LDA gives Cs2K2Mg4SbP3 (I4mm) an electron effective mass of 0.20 m_e.
PBEsol predicts that NaNbN2 (R-3m) has a V/N of 11.8 Å3/atom.
PET-OMat-S (machine-learned potential) predicts that Rb3AuI4 (Cmmm) (remark: doubtful: it relaxed to a cell whose proportions differ from the given one's by over 8%) has a formation enthalpy of -1.19 eV/atom.
r2SCAN predicts that MoPd (Pmma) has a ρ of 11.18 g cm⁻³, a mean nearest-neighbor separation of 2.719 angstrom, a cell length a of 4.460 angstrom, a b of 2.719 angstrom, a c of 4.957 angstrom and an average of the 12 shortest interatomic distances from the Pd site of 2.772 angstrom.
TASK gives CuHg2AlS4 (I-4) a harmonic mean of the directional hole effective masses of 0.564 m_e.
PBEsol+D3(BJ) predicts that BeCdSSe (P3m1) has a harmonic mean of the directional hole effective masses of 0.342 m_e.
SevenNet-0 (machine-learned potential) predicts that Ag8InSn3 (Imm2) has a bulk elastic modulus of 65 GPa.
r2SCAN+rVV10 gives BaZn2Si (R-3m) (constrained to the BaCu2Si lattice) an electronic density of states near the Fermi level (within about 0.2 eV) of 0.514 states/eV per atom and a mean carrier speed at the Fermi energy of 5.297 10⁵ m/s.
WC gives Pb2Zn2Se3Te (R3m) a calculated direct band gap of 1.101 eV.
PBEsol predicts that BaSn2O3 (C2/c) (+0.75% shear, axes [001] and [010]) has a lowest q = 0 optical phonon frequency ν_opt (minus sign if imaginary) of 41.04 1/cm, an ε∞ (isotropic average) of 6.203 and a long-wavelength index of refraction (isotropic average) of 2.491.
r2SCAN gives Sr2AgAl (Fm-3m) a V/N of 30.5 Å3/atom.
LDA gives Sc4Te3 (R-3m) a calculated electronic band gap of 0.00 eV.
PBEsol predicts that Mo5RuRhAl (Pmm2) has a ρ of 10.04 g cm⁻³, a mean nearest-neighbor separation of 2.481 angstrom, a cell length a of 4.875 angstrom, a b of 4.894 angstrom, a c of 4.927 angstrom and an average of the 12 shortest interatomic distances from the Rh site of 2.747 angstrom.
PBEsol predicts that PdAuCuIn (Pmmm) has a VRH Poisson's ratio of 0.375, a polycrystalline longitudinal sound velocity of 4.050 km s⁻¹, a vt (polycrystal) of 1.810 km s⁻¹ and a Debye temperature from elastic wave velocities of 242.9 K.
HSE06+D3 gives HOF (P212121) (at 1 GPa) a cell length a of 4.024 angstrom, a b of 4.777 angstrom, a c of 5.815 angstrom, a ρ of 2.139 g cm⁻³, a mean nearest-neighbor separation of 1.134 angstrom and a shortest O–neighbor distance in the first coordination shell of 0.992 angstrom.
r2SCAN gives TaNb3CN (Cm) (constrained to the TaMo3CN lattice) a mean nearest-neighbor separation of 2.118 angstrom and an average of the 3 shortest interatomic distances from the Nb site of 2.131 angstrom.